Calculated properties

(010)-oriented monoclinic As₄Ga₂In₃P surface (Cm), 6.2-Å-thick slab by optPBE-vdW (remark: doubtful: it includes the strain energy of another functional's geometry) -> surface formation energy 0.6 J m⁻²
rhombohedral TiTa₅C₃ (titanium tantalum carbide) (R3), neutral interstitial O, pure-element reservoirs, 36-atom supercell by TM (remark: doubtful: it includes the strain energy of another functional's geometry) -> formation enthalpy -3.2 eV
LaHfAu2Ga2 (Amm2), neutral Au vacancy, 24-atom cell by PBEsol (remark: doubtful: the average over energy may be far from the value at the Fermi level itself, and can even change the other way) -> density of electronic states g(E) within roughly 0.4 eV on either side of the Fermi level 0.655 states/eV per atom
tetragonal Rh₅Zn intermetallic (P4/mmm) by HSE06 -> density of electronic states g(E) within roughly 0.2 eV on either side of the Fermi level 0.823 states/eV per atom
trigonal PtCu₂Al₂ intermetallic (P3m1), (112̄0) facet, 6.1-Å-thick slab by HISS+SOC -> density of electronic states g(E) within roughly 0.2 eV on either side of the Fermi level 0.312 states/eV per atom
tetragonal NiAu₂In intermetallic (P4/mmm), neutral Ni vacancy, pure-element reservoirs, 32-atom supercell by r2SCAN -> formation enthalpy -0.1 eV
tetragonal Hf₂Ge (hafnium germanide) (I4/mcm), Zr at the Hf position, sublattice concentration 1/16 by MS2 (remark: doubtful: it includes the strain energy of another functional's geometry) -> energy of substitution -0.1 eV
orthorhombic RuNi₂Cu₂Al₅ intermetallic (Amm2) by HSE06 -> computed energy gap 0.0 eV